Simulation summary

r²SCAN gives Zn₄Ca₃Si₄ (Immm, No. 71) an electronic density of states at the Fermi level N(E_F) of 0.24 per eV per atom.

r²SCAN predicts that CoSc₆Te₂ (P-62m, No. 189) has an electronic density of states at the Fermi level N(E_F) of 0.68 per eV per atom.

r²SCAN gives TaPd8Zn2 (C2/m) an electronic density of states at the Fermi level N(E_F) of 0.54 per eV per atom.

r²SCAN gives Co₂VSc₂ (C2/c, No. 15) an electronic density of states at the Fermi level N(E_F) of 0.83 per eV per atom.

r²SCAN predicts that GaCuFe₂ (P4/mmm, No. 123) has an electronic density of states at the Fermi level N(E_F) of 0.44 per eV per atom.

r²SCAN gives SnAg₂LaGe (I4mm, No. 107) an electronic density of states at the Fermi level N(E_F) of 0.24 per eV per atom.

r²SCAN gives ZrMgAs (P4/nmm, No. 129) an electronic density of states at the Fermi level N(E_F) of 0.47 per eV per atom.

r²SCAN predicts that Ni₆Fe₅V (C2/m, No. 12) has an electronic density of states at the Fermi level N(E_F) of 0.54 per eV per atom.